HSE06 gives a Pd substitutional on Hf in monoclinic HfO2 (space group #14) (charge -3, spin 1/2, about C1 symmetry, nucleus: O with 3 Hf at 2.05 to 2.17 Å and 1 Pd at 2.12 Å, 2.12 Å from the atom with the most spin) a p-projected spin magnetization within the atom's PAW sphere of 0.024 electrons.
B3LYP-D4/C-PCM predicts that TS2 (Y–O bond cleavage, Y2O3 model cluster YF2(H2O)-OY(OH)2(H2O), aqueous HF + H3O⁺ etchant) (3 further explicit waters, etchant at 1 mol/L, its parts already together, a path on which the metal first binds the new group; at this point: Y-O breaks) has an imaginary frequency magnitude of 79 1/cm.
r2SCAN+rVV10 on rev-vdW-DF2 geometries gives an ordered monolayer of the carboxylic acid C7HF5O2 (R-COOH → RCOO* + H*, R = pentafluorophenyl, H* on a surface anion) on bare α-Al2O3(0001) (3.41 molecules per nm², 2 per cell) (remark: not checked against measurements) a per-molecule reaction energy ΔE_r (from the uncoated surface and gaseous reactant, ΔE_r < 0 favorable) of -2.93 eV.
HSE06 predicts that a Si₂Ge-back-bonded Ge dangling bond near the interface of SiO2 with strain-free Si0.75Ge0.25(001) (0.9 Å into the Si0.75Ge0.25 from interface 1, total charge 0, reaction: Ge-H → bare Ge + H in a nearby bond) (remark: one path at one site in one model; more than one step, with one saddle converged; the products have a lower arrangement; this method missed its lab check) has a barrier height for the reverse reaction of 0.27 eV.
HSE06 on r2SCAN geometries gives an O atom (bonded to 1 Ga and 2 Zn at 1.79 to 1.99 Å) in amorphous oxide of Ga and Zn in the atomic ratio 1:1 (undefected host, quenched structure no. 4) (remark: such values missed their lab check; a learned potential made the glass; the sign means little, as η is near 1) a ¹⁷O quadrupolar coupling constant C_Q of 5.26 MHz.
B3LYP-D4/C-PCM predicts that the aqueous cleavage of the Ge-O bond of Ge(GeH3)3-OGeH3 (a cluster model of germanium's native oxide) by acid hydrolysis with H3O⁺ (3 additional explicit H₂O, etchant at 1 mol L⁻¹, associative reaction path) (remark: this method missed its lab check; rough, as its top isn't a saddle) has a free energy rise between the two structures that determine the ωB97M-V barrier (25 °C) of 31.0 kJ/mol.
PBEsol on HSE06 geometries predicts that Sr on Al's site in wurtzite AlN (space group P63mc) (charge +2, spin 3/2, about Cs symmetry, nucleus: N with 3 Al at 1.90 to 1.94 Å and 1 Sr at 2.30 Å, with the most spin, mean of 3 alike) (remark: the ground state is unsure) has an a_iso(¹⁴N) of 5.32 MHz, a ¹⁴N anisotropic hyperfine constant b (A∥ = a + 2b) of 8.83 MHz, a ¹⁴N nuclear quadrupole coupling constant of 3.42 MHz and a Voronoi spin population of the atom of 0.570 electrons.
PBEsol predicts that the band of the Mo-Cl stretch of Cl bonded to Mo (mixed with the wag of NH2 bonded to Si; motion of the slab's own bonds; 2 modes per cell) at the reacting site after the step N-H* + MoO2Cl2 → N-MoO2Cl* + HCl on Si(100)-(2×1) with 0.5 ML NH2 and 0.5 ML H (one of each on every dimer, NH2 all on one side of the row) (supercell cross-section 1.2 nm²) (remark: the product may have lower forms) has an intensity-weighted ⟨ν̃_harm⟩ of 424 1/cm.
r2SCAN+rVV10 predicts that Sc-doped tetragonal (P42/nmc) ZrO2 with Sc on 12.5% of cation sites and compensating vacancies on 3.12% of O sites (coherent with the (001) plane of the polar phase at 0% biaxial strain, in its own most stable orientation, one SQS supercell (Zr28Sc4O62)) (remark: not checked against measurements) has a mean electronic dielectric constant of 4.98.
r2SCAN gives the O_i–S_Mo defect pair in Mo (space group #229) (108-site supercell, pair distance 2.79 Å, no shared host neighbors, O coordinated to 5 Mo) a change in total relaxation volume on association of the two defects of 1.2 Å3, a maximum host-atom displacement of 0.36 Å, a partial charge on oxygen from Bader analysis of -1.24 e, a nearest O–Mo separation of 1.95 Å, a partial charge on sulfur from Bader analysis of -1.01 e and a nearest S–Mo separation of 2.43 Å.
r2SCAN+rVV10 predicts that Be/Hf co-substituted GaN in the layered hexagonal phase, kept flat, with cation-site fractions of 12.5% and 12.5%, respectively (σ = 0, single SQS configuration, Ga36Be6Hf6N48) (remark: not checked against measurements) has a ΔE relative to wurtzite of 325.4 meV per formula unit.
r2SCAN+rVV10 gives a single hafnium adatom on bare TiN(111) ending in Ti (remark: this method missed its lab check on barriers; the search for paths was incomplete; a saddle lies slightly off the traced path; the program warned about an electronic state; the slab's magnetism may be an artefact) a lowest hopping diffusion barrier of 0.190 eV.